Simulation summary

| formula | symmetry | method | remark | top optical phonon [cm⁻¹] |
|---|---|---|---|---|
| Al$_4$In$_2$P$_5$Sb | P3m1 | DFT (PBEsol) | without LO-TO splitting | 448 |